Computed values

Calculations on Ba2FeTaO6 in P4/mmm (-0.8% biaxial strain in the (001) plane) with r2SCAN (remark: not the ground state) yield a lattice parameter a of 3.992 Å, a lattice constant c of 8.389 Å, a calculated density of 7.545 g/cm3, an average nearest-neighbor distance ⟨d<sub>NN</sub>⟩ of 2.141 Å, a shortest center-to-vertex distance in the Fe coordination polyhedron of 1.996 Å and a first-shell Fe bond distance (max.) of 2.223 Å.
With PBEsol, we obtain for Np<sub>3</sub>Se<sub>4</sub> in I-43d, #220 (+2.4% strain applied along the [001] axis) a calculated density of 10.79 g/cm3, an average nearest-neighbor distance ⟨d<sub>NN</sub>⟩ of 2.875 Å, a shortest center-to-vertex distance in the Se coordination polyhedron of 2.867 Å, a first-shell Se bond distance (max.) of 3.295 Å and an avg. transverse strain ε<sub>T</sub> of -0.506 %.
With r2SCAN0, we obtain for Cs<sub>3</sub>F<sub>3</sub>O<sub>3</sub>Te in R3, #146 a computed band gap E<sub>g</sub> of 5.9 eV.
With r2SCAN, we obtain for Ag<sub>7</sub>AuGa<sub>2</sub>Sb in Cm, #8 a formation energy of 0.0 eV atom⁻¹.